Relaxed structures from a DFT study of an Al vacancy near the interface of Al2O3 on Al0.25Ga0.75N(0001)

They can include metastable forms and reference structures, such as a clean host or a free molecule. Learned potentials proposed many of the starting structures, and made any amorphous part.

A periodic cell (Al70Ga56H4N75O79, net moment 3 μB), relaxed in r2SCAN:
284
Lattice="11.4785 0 0 -0.4415 11.47 0 -0.3357 -0.4538 23.5157" pbc="T T T"
N 3.493 0.893 -0.001
N 5.579 3.195 0.004
N 0.798 10.096 0.048
N 8.719 2.4 0.148
N 2.531 4.009 0.105
N 10.95 4.796 0.117
N 7.845 5.499 0.063
N 0.348 1.681 0.173
N 4.711 6.296 0.202
N 6.922 8.594 0.183
N 3.953 9.333 0.242
N 6.544 0.155 0.277
N 1.736 7.088 0.281
N 10.042 7.846 0.326
N 9.113 10.921 0.327
Al 5.187 1.464 0.665
Ga 2.184 2.177 0.686
Ga 10.475 3.005 0.747
Ga 7.347 3.725 0.681
Ga 2.57 10.639 0.732
Ga 4.32 4.467 0.757
Ga 1.223 5.257 0.806
Ga 9.571 6.002 0.809
Ga 6.54 6.765 0.779
Al 3.487 7.582 0.846
Ga 10.956 11.342 0.801
Al 8.278 0.719 0.874
Ga 0.355 8.361 0.853
Ga 8.667 9.093 0.898
Al 5.666 9.839 0.852
N 5.407 1.465 2.563
N 1.978 2.325 2.609
N 2.495 10.463 2.648
N 10.497 2.972 2.704
N 7.397 3.739 2.683
N 4.312 4.496 2.721
N 6.521 6.799 2.736
N 3.401 7.555 2.736
N 5.664 9.888 2.743
N 10.937 11.37 2.749
N 8.246 0.677 2.757
N 1.233 5.319 2.76
N 9.609 6.013 2.764
N 0.379 8.306 2.796
N 8.72 9.088 2.817
Ga 5.629 3.215 3.328
Al 6.517 0.159 3.355
Ga 0.337 1.684 3.372
Ga 8.719 2.475 3.351
Ga 2.555 3.996 3.358
Ga 10.948 4.746 3.378
Ga 7.831 5.507 3.359
Ga 4.753 6.283 3.353
Al 1.679 7.057 3.377
Ga 10.061 7.802 3.384
Ga 6.952 8.574 3.407
Ga 3.892 9.361 3.368
Ga 0.776 10.121 3.418
Ga 9.16 10.885 3.395
N 6.52 0.172 5.246
N 0.296 1.72 5.321
N 8.774 2.475 5.313
N 5.641 3.218 5.28
N 2.538 3.983 5.302
N 10.922 4.704 5.342
N 7.806 5.544 5.314
N 4.793 6.309 5.313
N 1.66 7.038 5.277
N 10.026 7.834 5.337
N 3.839 9.378 5.309
N 9.168 10.836 5.35
N 6.984 8.56 5.36
N 0.81 10.119 5.354
N 3.391 0.892 5.503
Ga 8.283 0.679 5.93
Ga 5.182 1.433 5.891
Ga 7.411 3.733 5.92
Ga 4.315 4.503 5.899
Ga 9.6 6.022 5.923
Al 6.526 6.804 5.913
Ga 3.426 7.571 5.921
Ga 0.336 8.319 5.944
Al 8.729 9.083 5.935
Ga 5.628 9.865 5.927
Al 2.536 10.597 5.94
Ga 11.383 -0.083 5.975
Ga 2.075 2.206 5.95
Al 10.493 2.959 5.951
Ga 1.215 5.258 5.953
N 4.267 4.493 7.838
N 6.531 6.805 7.801
N 8.75 9.095 7.832
N 2.558 10.586 7.847
N -0.062 -0.053 7.93
N 8.284 0.703 7.889
N 5.168 1.446 7.862
N 2.043 2.236 7.942
N 10.491 2.903 7.863
N 7.437 3.698 7.874
N 1.248 5.226 7.931
N 9.614 6.009 7.867
N 3.431 7.617 7.874
N 0.342 8.311 7.892
N 5.582 9.872 7.872
Ga 5.627 3.235 8.445
Ga 4.757 6.295 8.42
Ga 6.961 8.614 8.447
Ga 6.501 0.19 8.508
Ga 3.391 0.919 8.495
Al 8.745 2.446 8.469
Al 2.568 3.971 8.488
Ga 10.904 4.717 8.509
Ga 7.838 5.521 8.472
Ga 1.676 7.051 8.513
Ga 10.053 7.789 8.512
Al 3.855 9.37 8.483
Ga 0.799 10.089 8.549
Ga 9.19 10.882 8.508
Al 0.323 1.689 8.552
N 4.767 6.278 10.339
N 8.775 2.464 10.354
N 5.603 3.271 10.382
N 2.653 3.981 10.397
N 7.811 5.534 10.421
N 6.937 8.694 10.381
N 3.855 9.411 10.378
N 6.459 0.203 10.47
N 3.365 0.888 10.477
N 0.299 1.68 10.502
N 10.874 4.694 10.482
N 1.691 7.028 10.487
N 10.059 7.757 10.459
N 0.846 10.043 10.512
N 9.21 10.882 10.454
Ga 7.405 3.713 10.922
Ga 1.233 5.199 10.895
Ga 5.12 1.512 11.029
Al 4.383 4.561 10.991
Ga 6.502 6.861 10.965
Ga 3.493 7.595 10.981
Ga 8.745 9.105 11.007
Al 5.595 9.905 10.996
Ga 8.276 0.682 11.072
Ga 2.084 2.227 11.064
Al 10.456 2.929 11.052
Al 2.552 10.6 11.114
Ga -0.064 -0.185 11.192
Ga 9.539 6.007 11.178
Ga 0.337 8.255 11.151
H 8.308 0.687 12.606
O 1.166 4.99 12.725
O 6.599 7.337 12.732
O 5.341 9.903 12.736
O 7.341 3.366 12.756
O 4.746 4.765 12.751
O 3.874 7.475 12.784
O 9.067 8.958 12.829
O 4.736 2.024 12.852
O 10.409 2.976 12.877
O 2.592 10.786 12.911
O 1.873 2.423 12.989
O 9.005 6.105 13.011
O -0.247 10.726 12.996
O 0.235 7.875 13.052
Al 5.694 3.388 13.628
Al 8.158 7.642 13.561
Al 0.519 3.561 13.671
Al 5.322 8.288 13.701
Al 8.765 2.85 13.753
Al 3.991 6.028 13.807
Al 0.839 6.373 13.787
Al 4.17 10.734 13.835
Al 3.321 2.17 13.988
Al 10.574 9.189 13.953
Al 1.143 11.158 14.188
O 8.692 1.28 14.626
O -0.361 5.352 14.6
O 2.408 6.17 14.657
O 5.55 0.4 14.82
O 4.145 3.546 14.842
Al 9.338 5.701 14.798
O 6.967 8.559 14.759
O 5.104 6.77 14.924
O 4.243 9.304 14.868
O 3.101 0.694 14.999
O 9.606 7.6 14.988
O 0.443 0.805 15.06
O 6.687 2.913 15.089
O 9.032 3.95 15.059
O 0.755 9.652 15.123
O 9.478 10.192 15.123
Al 10.171 0.446 15.26
Al 7.048 1.087 15.44
O 0.868 3.356 15.404
O 7.528 5.851 15.522
Al 8.003 9.545 15.849
Al 6.513 7.232 16.014
Al 7.501 4.138 16.183
Al -0.111 4.743 16.333
Al 4.514 0.759 16.356
Al 2.357 6.356 16.425
O 7.268 11.013 16.416
Al 0.558 1.93 16.554
Al 4.352 3.87 16.584
Al 4.032 9.033 16.558
O 2.518 8.104 16.738
O 10.313 1.282 16.783
O 9.749 5.694 16.82
Al 0.994 9.119 16.774
O 0.74 6.148 16.88
Al 9.653 7.477 16.907
O 6.151 1.345 17.042
O 7.991 8.169 16.983
O 3.817 2.275 17.131
O 5.933 4.43 17.227
O 5.315 7.952 17.222
O 3.268 5.118 17.291
O 10.811 8.783 17.298
O 3.954 10.665 17.297
O -0.205 3.412 17.55
O 8.489 3.704 17.668
Al 7.162 0.296 17.938
O 1.514 1.326 17.99
Al 9.612 2.387 17.952
O 1.573 9.813 18.361
Al 9.08 5.252 18.555
O 8.486 1.113 18.655
Al 3.27 2.242 18.812
O 9.728 7.129 18.865
Al 5.07 7.585 18.943
Al 5.892 4.554 19.05
Al 10.271 9.204 18.975
Al 1.516 -0.081 19.095
O 5.9 10.709 19.091
O 2.104 3.596 19.211
Al 2.926 5.227 19.239
O 8.677 10.024 19.202
Al 4.084 10.573 19.211
O -0.636 10.922 19.178
Al 0.275 3.369 19.335
O 4.649 5.924 19.298
O 3.745 8.734 19.261
O 1.687 6.567 19.356
O 3.401 0.532 19.468
O 10.559 2.063 19.482
O 4.788 3.198 19.523
O 10.643 4.85 19.49
Al 1.947 8.37 19.522
Al 9.845 0.392 19.562
O 7.53 5.131 19.569
Al -0.18 6.578 19.692
Al 7.106 9.604 19.719
O 6.5 8.009 19.802
O 0.121 8.434 19.951
O 1.579 -0.341 21.011
O 6.711 1.998 21.204
O 0.541 3.531 21.215
O 3.042 5.047 21.167
O 3.983 10.533 21.184
O 9.289 0.526 21.289
O 2.048 8.591 21.342
O 3.398 2.208 21.416
Al 5.225 2.861 21.407
O 5.792 4.687 21.41
Al 3.18 0.381 21.523
O 8.931 3.768 21.469
Al 7.589 5.05 21.508
O 10.819 6.289 21.458
O 7.228 9.677 21.492
O 8.019 6.844 21.602
O 4.822 7.559 21.59
O 10.012 9.196 21.611
Al 0.468 9.518 21.617
Al 2.235 3.563 21.74
Al 10.589 4.467 21.717
Al 8.328 2.038 21.764
Al 6.624 7.991 21.752
Al 4.466 5.816 21.85
Al 3.672 8.923 21.894
Al 9.628 7.459 22.015
Al 8.741 10.394 22.025
H -0.014 1.195 22.668
H 6.258 -0.345 22.769
H 1.365 6.657 22.776

A periodic cell (Al70Ga56H4N75O79, charge +1, net moment 4 μB), relaxed in r2SCAN:
284
Lattice="11.4785 0 0 -0.4415 11.47 0 -0.3357 -0.4538 23.5157" pbc="T T T"
N 3.495 0.893 0.014
N 5.583 3.198 0.004
N 0.794 10.093 0.041
N 8.719 2.401 0.142
N 2.531 4.014 0.094
N 10.947 4.798 0.105
N 7.844 5.501 0.061
N 0.344 1.68 0.162
N 4.713 6.293 0.197
N 6.923 8.593 0.181
N 3.956 9.329 0.232
N 6.55 0.153 0.269
N 1.735 7.089 0.274
N 10.04 7.846 0.322
N 9.116 10.92 0.323
Al 5.203 1.467 0.63
Ga 2.175 2.187 0.643
Ga 10.471 3.011 0.73
Ga 7.351 3.727 0.665
Ga 4.32 4.467 0.744
Ga 2.566 10.621 0.693
Ga 1.218 5.26 0.786
Ga 9.571 6.003 0.798
Ga 6.54 6.765 0.77
Al 3.488 7.577 0.832
Ga 0.351 8.357 0.839
Al 5.668 9.837 0.84
Ga 10.955 11.341 0.788
Al 8.286 0.72 0.863
Ga 8.667 9.092 0.89
N 5.449 1.477 2.549
N 1.937 2.362 2.584
N 2.478 10.406 2.624
N 8.252 0.68 2.749
N 10.498 2.978 2.694
N 7.402 3.738 2.676
N 4.309 4.493 2.716
N 1.228 5.323 2.749
N 6.52 6.798 2.732
N 3.4 7.55 2.728
N 5.661 9.89 2.738
N 10.939 11.372 2.743
N 9.608 6.013 2.757
N 0.378 8.303 2.788
N 8.72 9.088 2.812
Ga 8.721 2.477 3.349
Ga 5.64 3.238 3.331
Al 6.545 0.145 3.358
Ga 0.306 1.683 3.375
Ga 2.552 4.027 3.358
Ga 10.944 4.751 3.376
Ga 7.833 5.511 3.356
Ga 4.757 6.283 3.35
Al 1.677 7.057 3.374
Ga 10.055 7.8 3.381
Ga 6.955 8.57 3.404
Ga 3.907 9.335 3.369
Ga 0.749 10.107 3.422
Ga 9.16 10.88 3.392
N 6.52 0.17 5.244
N 0.298 1.718 5.32
N 8.775 2.474 5.309
N 5.64 3.219 5.277
N 2.538 3.981 5.298
N 10.923 4.703 5.338
N 7.807 5.544 5.31
N 4.792 6.307 5.308
N 1.66 7.038 5.272
N 10.026 7.835 5.332
N 3.839 9.379 5.305
N 9.17 10.836 5.345
N 6.982 8.561 5.356
N 0.811 10.121 5.352
N 3.393 0.892 5.586
Ga 8.291 0.679 5.936
Ga 5.22 1.443 5.916
Ga 7.417 3.738 5.924
Ga 4.315 4.506 5.906
Ga 9.6 6.023 5.926
Al 6.527 6.803 5.915
Ga 3.426 7.564 5.926
Ga 0.332 8.312 5.948
Al 8.729 9.082 5.938
Ga 5.631 9.861 5.935
Ga 11.379 -0.085 5.985
Ga 2.048 2.233 5.984
Al 10.489 2.962 5.956
Ga 1.21 5.263 5.959
Al 2.528 10.559 5.971
N 4.266 4.493 7.839
N 6.531 6.805 7.799
N 8.751 9.096 7.83
N -0.062 -0.052 7.933
N 8.283 0.703 7.889
N 5.164 1.445 7.868
N 10.492 2.903 7.862
N 7.436 3.698 7.872
N 1.248 5.226 7.928
N 9.615 6.009 7.865
N 3.431 7.619 7.872
N 0.342 8.312 7.891
N 5.582 9.872 7.873
N 2.558 10.587 7.858
N 2.042 2.237 7.952
Ga 4.759 6.297 8.426
Ga 6.505 0.185 8.52
Ga 3.389 0.92 8.521
Al 8.744 2.447 8.475
Ga 5.628 3.24 8.456
Al 2.569 3.977 8.501
Ga 10.903 4.718 8.517
Ga 7.838 5.522 8.478
Ga 1.676 7.052 8.52
Ga 10.052 7.788 8.519
Ga 6.963 8.612 8.453
Al 3.86 9.366 8.495
Ga 9.188 10.879 8.516
Al 0.317 1.688 8.567
Ga 0.792 10.087 8.563
N 4.766 6.278 10.341
N 8.775 2.463 10.356
N 5.603 3.27 10.384
N 2.653 3.982 10.402
N 7.811 5.534 10.422
N 6.937 8.694 10.382
N 3.855 9.41 10.383
N 6.458 0.203 10.474
N 3.364 0.889 10.487
N 0.298 1.68 10.507
N 10.875 4.695 10.484
N 1.691 7.03 10.487
N 10.059 7.757 10.461
N 0.845 10.043 10.517
N 9.21 10.882 10.457
Ga 7.406 3.714 10.929
Ga 1.233 5.201 10.903
Ga 5.12 1.513 11.042
Al 4.384 4.563 10.999
Ga 6.502 6.861 10.971
Ga 3.493 7.594 10.99
Ga 8.745 9.104 11.014
Al 5.596 9.903 11.003
Ga 8.277 0.683 11.08
Ga 2.082 2.229 11.079
Al 10.455 2.93 11.06
Al 2.551 10.598 11.123
Ga -0.066 -0.184 11.203
Ga 9.539 6.008 11.184
Ga 0.336 8.254 11.159
H 8.306 0.682 12.613
O 1.169 4.995 12.728
O 6.601 7.339 12.734
O 5.342 9.903 12.74
O 7.341 3.364 12.758
O 4.752 4.768 12.752
O 3.874 7.473 12.788
O 9.069 8.958 12.832
O 4.733 2.029 12.855
O 10.408 2.979 12.881
O 2.593 10.785 12.915
O 1.869 2.428 12.995
O 9.007 6.104 13.011
O -0.246 10.729 13
O 0.236 7.876 13.054
Al 5.695 3.391 13.632
Al 8.16 7.642 13.567
Al 0.513 3.571 13.68
Al 5.324 8.286 13.706
Al 8.764 2.849 13.759
Al 3.992 6.025 13.814
Al 0.842 6.377 13.794
Al 4.171 10.733 13.838
Al 3.317 2.175 13.994
Al 10.576 9.19 13.96
Al 1.145 11.159 14.194
O 8.694 1.278 14.629
O -0.358 5.346 14.6
O 2.409 6.171 14.664
O 5.55 0.4 14.819
O 4.144 3.555 14.84
Al 9.339 5.699 14.799
O 6.968 8.559 14.762
O 5.106 6.77 14.928
O 4.242 9.302 14.869
O 3.101 0.696 15.001
O 9.61 7.598 14.989
O 0.443 0.803 15.068
O 6.689 2.913 15.09
O 9.035 3.949 15.064
O 0.756 9.65 15.123
O 9.478 10.191 15.128
Al 10.171 0.444 15.267
Al 7.048 1.087 15.441
O 0.87 3.356 15.41
O 7.532 5.852 15.522
Al 8.002 9.547 15.852
Al 6.516 7.231 16.017
Al 7.502 4.139 16.184
Al -0.111 4.743 16.337
Al 4.515 0.759 16.353
Al 2.356 6.356 16.431
O 7.268 11.015 16.419
Al 0.556 1.932 16.556
Al 4.352 3.873 16.583
Al 4.034 9.032 16.558
O 2.52 8.103 16.746
O 10.314 1.281 16.791
O 9.751 5.693 16.823
Al 0.996 9.118 16.774
O 0.738 6.149 16.884
Al 9.655 7.476 16.904
O 6.148 1.347 17.042
O 7.993 8.169 16.986
O 3.815 2.276 17.122
O 5.931 4.434 17.224
O 5.316 7.954 17.224
O 3.266 5.117 17.298
O 10.814 8.782 17.299
O 3.953 10.665 17.298
O -0.205 3.414 17.556
O 8.487 3.706 17.672
Al 7.159 0.299 17.939
O 1.521 1.335 18
Al 9.608 2.388 17.955
O 1.576 9.815 18.363
Al 9.079 5.253 18.555
O 8.482 1.116 18.66
Al 3.251 2.236 18.793
O 9.73 7.127 18.869
Al 5.072 7.585 18.942
Al 5.89 4.553 19.042
Al 10.271 9.204 18.971
Al 1.514 -0.082 19.096
O 5.899 10.71 19.091
O 2.103 3.595 19.225
Al 2.926 5.227 19.236
O 8.679 10.025 19.207
Al 4.086 10.574 19.203
O -0.634 10.921 19.177
Al 0.273 3.364 19.337
O 4.65 5.924 19.304
O 3.748 8.735 19.274
O 1.687 6.567 19.356
O 3.401 0.533 19.475
O 10.556 2.061 19.485
O 4.783 3.197 19.52
O 10.637 4.845 19.507
Al 1.949 8.37 19.517
Al 9.844 0.39 19.558
O 7.526 5.133 19.569
Al -0.178 6.579 19.69
Al 7.106 9.604 19.715
O 6.503 8.008 19.802
O 0.123 8.438 19.951
O 1.578 -0.339 21.015
O 6.705 1.985 21.207
O 0.537 3.521 21.218
O 3.04 5.051 21.167
O 3.987 10.537 21.19
O 9.291 0.526 21.289
O 2.048 8.591 21.34
O 3.401 2.205 21.43
Al 5.224 2.86 21.384
O 5.793 4.68 21.411
Al 3.184 0.381 21.5
O 8.924 3.766 21.467
Al 7.587 5.049 21.496
O 10.826 6.294 21.459
O 7.226 9.676 21.491
O 8.02 6.841 21.602
O 4.828 7.556 21.591
O 10.013 9.195 21.612
Al 0.464 9.514 21.602
Al 2.235 3.565 21.72
Al 10.584 4.469 21.692
Al 6.627 7.989 21.743
Al 8.326 2.035 21.751
Al 4.469 5.814 21.838
Al 3.676 8.919 21.876
Al 9.628 7.459 22.006
Al 8.741 10.392 22.015
H -0.027 1.193 22.656
H 6.27 -0.351 22.761
H 1.365 6.66 22.768

A periodic cell (Al70Ga56H4N75O79, charge +4, net moment 1 μB), relaxed in r2SCAN:
284
Lattice="11.4785 0 0 -0.4415 11.47 0 -0.3357 -0.4538 23.5157" pbc="T T T"
N 3.518 0.874 0.038
N 5.597 3.181 0.026
N 8.74 2.392 0.136
N 10.957 4.784 0.093
N 7.852 5.489 0.06
N 0.788 10.075 0.06
N 6.567 0.139 0.249
N 2.532 3.932 0.179
N 4.718 6.264 0.19
N 6.931 8.574 0.172
N 3.958 9.305 0.201
N 0.396 1.671 0.259
N 1.736 7.048 0.268
N 10.046 7.83 0.309
Ga 2.58 10.577 0.336
N 9.124 10.907 0.308
Al 5.235 1.452 0.615
Ga 7.365 3.717 0.642
Ga 10.479 3.011 0.715
Ga 4.334 4.443 0.739
Ga 6.545 6.745 0.744
Al 8.298 0.715 0.834
Ga 2.23 2.114 0.754
Ga 1.216 5.216 0.792
Ga 9.576 5.983 0.77
Al 3.49 7.541 0.78
Ga 0.352 8.313 0.798
Al 5.685 9.829 0.785
Ga 10.942 11.333 0.767
Ga 8.674 9.077 0.855
N 5.444 1.475 2.534
N 8.248 0.685 2.73
N 10.518 2.976 2.69
N 7.407 3.739 2.667
N 4.293 4.468 2.722
N 9.614 5.999 2.741
N 6.514 6.793 2.718
N 3.389 7.547 2.694
N 5.67 9.893 2.7
N 10.928 11.379 2.731
N 1.244 5.277 2.761
N 0.397 8.293 2.759
N 8.735 9.085 2.788
N 2.231 2.022 2.927
Al 6.538 0.163 3.325
Ga 8.716 2.488 3.337
Ga 5.651 3.232 3.3
Ga 7.835 5.505 3.342
Ga 4.771 6.237 3.34
Ga 0.227 1.684 3.419
Ga 2.563 4.017 3.419
Ga 10.942 4.749 3.388
Al 1.675 7.028 3.374
Ga 10.027 7.761 3.372
Ga 6.995 8.545 3.385
Ga 4.119 9.12 3.416
Ga 9.104 10.883 3.379
Ga 0.454 10.008 3.499
N 2.827 0.96 3.587
N 2.974 0.953 4.866
N 6.506 0.185 5.214
N 3.818 9.422 5.241
N 0.226 1.743 5.331
N 8.746 2.495 5.296
N 5.621 3.26 5.253
N 2.519 4.044 5.331
N 10.903 4.727 5.34
N 7.792 5.575 5.293
N 4.773 6.341 5.29
N 1.641 7.063 5.259
N 10.013 7.853 5.314
N 6.965 8.585 5.33
N 0.767 10.125 5.334
N 9.153 10.845 5.325
Ga 8.312 0.7 5.944
Ga 7.425 3.79 5.929
Ga 4.301 4.547 5.93
Ga 9.581 6.045 5.938
Al 6.512 6.828 5.915
Ga 3.392 7.569 5.94
Al 8.715 9.094 5.943
Ga 5.639 9.886 5.942
Al 2.492 10.6 5.857
Ga 11.333 -0.055 6.017
Ga 5.443 1.542 5.979
Ga 1.958 2.332 5.975
Al 10.441 3.004 5.979
Ga 1.175 5.304 5.988
Ga 0.308 8.298 5.979
N 2.552 10.656 7.732
N 5.138 1.473 7.826
N 4.253 4.527 7.84
N 6.514 6.83 7.787
N 8.735 9.119 7.821
N 5.565 9.897 7.85
N -0.083 -0.029 7.93
N 8.263 0.725 7.878
N 2.032 2.257 7.899
N 10.47 2.93 7.866
N 7.418 3.721 7.862
N 1.228 5.256 7.933
N 9.598 6.037 7.864
N 3.41 7.656 7.855
N 0.329 8.338 7.891
Ga 4.747 6.336 8.44
Ga 6.493 0.198 8.532
Ga 3.363 0.95 8.506
Al 8.726 2.47 8.493
Ga 5.613 3.287 8.475
Al 2.554 4.007 8.504
Ga 10.881 4.748 8.54
Ga 7.822 5.552 8.492
Ga 1.66 7.078 8.543
Ga 10.033 7.814 8.538
Ga 6.949 8.63 8.463
Al 3.833 9.411 8.466
Ga 0.788 10.119 8.546
Ga 9.168 10.894 8.538
Al 0.296 1.715 8.574
N 4.748 6.303 10.338
N 3.832 9.441 10.345
N 8.759 2.48 10.36
N 5.589 3.29 10.381
N 2.637 3.999 10.392
N 7.796 5.556 10.422
N 6.918 8.718 10.376
N 6.437 0.226 10.459
N 3.351 0.914 10.45
N 0.288 1.703 10.496
N 10.86 4.718 10.489
N 1.678 7.053 10.488
N 10.045 7.782 10.463
N 0.837 10.07 10.486
N 9.193 10.903 10.461
Ga 7.395 3.737 10.945
Ga 1.22 5.222 10.915
Ga 5.104 1.535 11.046
Al 4.367 4.585 11.007
Ga 6.485 6.881 10.982
Ga 3.478 7.625 10.995
Ga 8.726 9.125 11.031
Al 5.574 9.924 10.999
Ga 8.258 0.702 11.095
Ga 2.068 2.251 11.087
Al 10.442 2.95 11.069
Al 2.537 10.623 11.111
Ga -0.076 -0.165 11.205
Ga 9.526 6.031 11.198
Ga 0.323 8.28 11.166
H 8.257 0.672 12.623
O 1.167 5.008 12.732
O 6.59 7.363 12.733
O 5.315 9.923 12.726
O 4.722 2.038 12.845
O 7.332 3.376 12.76
O 4.745 4.785 12.751
O 3.861 7.49 12.784
O 9.057 8.966 12.836
O 10.4 2.993 12.88
O 2.578 10.805 12.889
O 1.862 2.438 12.989
O 8.993 6.112 13.01
O 0.226 7.885 13.046
O -0.25 10.728 12.985
Al 5.687 3.401 13.639
Al 8.147 7.652 13.578
Al 0.505 3.585 13.686
Al 5.312 8.31 13.705
Al 8.756 2.859 13.769
Al 3.982 6.044 13.816
Al 0.839 6.392 13.799
Al 4.149 10.761 13.834
Al 3.308 2.18 13.993
Al 10.567 9.194 13.962
Al 1.139 11.16 14.186
O 8.697 1.284 14.624
O -0.357 5.363 14.611
O 2.401 6.183 14.675
O 5.558 0.406 14.813
O 4.141 3.56 14.831
Al 9.337 5.705 14.794
O 6.958 8.572 14.768
O 5.095 6.791 14.928
O 4.219 9.319 14.853
O 3.113 0.68 14.98
O 9.601 7.6 14.987
O 0.443 0.805 15.062
O 6.693 2.92 15.089
O 9.039 3.957 15.07
O 0.758 9.648 15.117
O 9.48 10.192 15.129
Al 10.168 0.446 15.267
Al 7.054 1.092 15.441
O 0.865 3.36 15.413
O 7.53 5.861 15.521
Al 7.999 9.557 15.853
Al 6.509 7.237 16.015
Al 7.507 4.146 16.182
Al 4.526 0.754 16.341
Al -0.116 4.743 16.344
Al 2.351 6.344 16.445
O 7.277 11.028 16.424
Al 0.55 1.933 16.548
Al 4.029 9.023 16.532
Al 4.354 3.874 16.572
O 10.318 1.269 16.8
O 9.748 5.696 16.837
O 2.522 8.094 16.774
Al 0.999 9.115 16.766
O 0.742 6.128 16.93
Al 9.646 7.476 16.891
O 6.144 1.348 17.045
O 7.991 8.182 16.996
O 3.812 2.272 17.097
O 5.929 4.44 17.217
O 5.301 7.953 17.234
O 3.275 5.113 17.315
O 10.821 8.767 17.294
O 3.95 10.652 17.296
O -0.211 3.41 17.564
O 8.484 3.701 17.677
Al 7.161 0.306 17.94
O 1.529 1.334 17.998
Al 9.606 2.381 17.958
O 1.593 9.809 18.368
Al 9.079 5.244 18.554
O 8.481 1.112 18.678
Al 3.226 2.225 18.749
O 9.735 7.121 18.89
Al 5.07 7.562 18.94
Al 5.891 4.535 19.022
Al 10.263 9.181 18.952
Al 1.508 -0.089 19.078
O 5.902 10.701 19.086
O 2.103 3.579 19.231
Al 2.922 5.205 19.24
O 8.689 10.014 19.236
Al 4.095 10.573 19.171
O -0.627 10.897 19.19
Al 0.281 3.339 19.334
O 4.645 5.906 19.351
O 1.7 6.556 19.385
O 3.762 8.723 19.369
O 3.404 0.532 19.477
O 10.564 2.045 19.489
O 4.782 3.179 19.513
O 10.637 4.821 19.544
Al 1.946 8.357 19.502
Al 9.852 0.379 19.554
O 7.52 5.121 19.569
Al -0.166 6.56 19.679
Al 7.104 9.589 19.698
O 6.5 7.99 19.804
O 0.126 8.433 19.943
O 1.582 -0.341 21.029
O 6.705 1.947 21.229
O 0.547 3.477 21.243
O 3.027 5.008 21.209
O 4.004 10.55 21.202
O 9.311 0.516 21.296
Al 5.232 2.841 21.343
Al 3.203 0.391 21.421
O 5.805 4.642 21.426
O 2.034 8.599 21.356
O 3.423 2.189 21.467
O 8.926 3.751 21.467
Al 7.593 5.027 21.468
O 10.859 6.288 21.467
Al 0.434 9.501 21.529
O 7.226 9.656 21.487
Al 10.594 4.455 21.648
O 8.033 6.817 21.6
O 4.85 7.519 21.615
O 10.031 9.182 21.632
Al 8.339 2.02 21.729
Al 6.645 7.963 21.718
Al 3.71 8.885 21.746
Al 2.234 3.518 21.76
Al 4.479 5.773 21.811
Al 9.64 7.436 21.982
Al 8.742 10.378 21.987
H 6.287 -0.353 22.738
H 0.101 1.225 22.749
H 1.348 6.596 22.761
